Q: What does r2SCAN, harmonic give for Mn3Co3Ga2 (Pmmm)?
A: The max. phonon freq. (r2SCAN) is 299 1/cm, the softest cell-doubling zone-boundary phonon in r2SCAN (imaginary frequencies given as negative) is 68 1/cm, the upper-to-lower edge frequency ratio of the lowest phonon band gap (r2SCAN, 1 if no gap) is 1 and the harmonic vibrational heat capacity per unit volume at 298 K calculated with r2SCAN is 3.009 MJ/(m³·K).

Task: estimate the derived from AMSET without the carriers' screening of phonons (r2SCAN's bands fitted to HSE06's, with spin-orbit coupling), and from the phonons' Boltzmann equation (r2SCAN+U+rVV10) result for CuPbAsO4 (P2/c) (temperature: 300).
Answer: maximum n-type thermoelectric figure of merit at 600 K (κL scaled from 300 K) 0.14

Task: estimate the r2SCAN+rVV10 result for ZnCd2Te3 (Cc).
Answer: enthalpy of formation -0.52 eV per atom

Task: estimate the HSE06 result for Ti3Mg4O10 (Pbca).
Answer: calculated Eg 4.22 eV